compound  space group  theory  remark  result
EuPd2Pt3  P6/mmm  r2SCAN meta-GGA  -  states at the Fermi level 1.25 per eV per atom
Y2Sc4Ge3O2  I4/mmm  r2SCAN meta-GGA  -  unscreened plasma energy of free electrons 2.10 eV; least unscreened plasma energy over polarisations 1.25 eV; lowest plasmon 15.28 eV; sunlight absorbed by an opaque piece 58 %; daylight through a 10 nm film 33 %; width of hyperbolic range 0.00 eV
Tl3InNp2Se6  C2/m  r2SCAN+rVV10  -  states at Fermi level with spin-orbit coupling 0.10 per eV per atom
RaWF6  C2/m  r2SCAN+U  -  hole mass (at 5° from the normal to the ab plane) 17 m_e; hole mass (at 5° from a) 34 m_e
CsNaHgF6  P312  HSE06 hybrid DFT  -  sizes of the largest moments within atomic spheres (Hg) 0.60 μB; sizes of the largest moments within atomic spheres (F) 0.24 μB
TlPrMo2O8  P4/nnc  r2SCAN meta-GGA  -  energy of formation -2.42 eV/atom
Er2Cu2O5  Pna21  r2SCAN shifted to the HSE06 gap  4f levels left out  onset of direct absorption at 1 per μm 3.66 eV; calculated onset above band gap 0.04 eV; onset of direct absorption at 10 per μm 4.38 eV; direct absorption at 589 nm 0.00 per μm; efficiency of an ideal solar cell 0.5 μm thick by direct absorption 0.6 %
Ba2LaAg3O6  P4/mmm  r2SCAN meta-GGA  -  electrons per atom (filled shells, Ag 4d) 9.4; band centre from the Fermi level (filled shells, Ag 4d) -4.05 eV; electrons per atom (filled shells, Ba 5p) 5.9; band centre from the Fermi level (filled shells, Ba 5p) -12.50 eV; electrons per atom (filled shells, La 5d) 1.2; band centre from the Fermi level (filled shells, La 5d) -3.93 eV
Cs2HBO2  Cmc21  r2SCAN meta-GGA  -  energy of formation -1.67 eV/atom
Y5Al2Bi  I4/mcm  r2SCAN meta-GGA  -  reflectance (450 nm) 36 %; reflectance (550 nm) 45 %; reflectance (633 nm) 50 %; reflectance (650 nm) 51 %
K2Cu2TiS4  P42/mcm  r2SCAN meta-GGA  -  field gradient Vzz (S) 5.29 ×10²¹ V/m²; field gradient's asymmetry (S) 0.43; quadrupole coupling size (S) 8.88 MHz; highest NQR line (S) 4.58 MHz
CaAg2ZrF8  Pmmm  r2SCAN meta-GGA  -  electron density of states mass 0.67 m_e; effective density of conduction states at 300 K 1.4e+19 per cm³; distance to the next conduction band 0.65 eV; hole mass 13 m_e; hole density of states mass 14 m_e; effective density of valence states at 300 K 1.4e+21 per cm³
C10H10Br6CuN2  P-1  r2SCAN+rVV10 shifted to the HSE06 gap  -  refractive index at 589 nm (at 49° from a) 1.84; refractive index at 589 nm (at 19° from c) 1.95; refractive index at 589 nm (at 39° from b) 2.03
RuRh2Pt6  C2/m  r2SCAN meta-GGA  -  volume 14.8 Å³/atom
CeEu2Si4  Immm  r2SCAN meta-GGA  -  net moment 1.94 μB/atom
ScZr2Pt9  P4/mmm  r2SCAN meta-GGA  -  mean interband ε2 from 800 to 2500 nm 16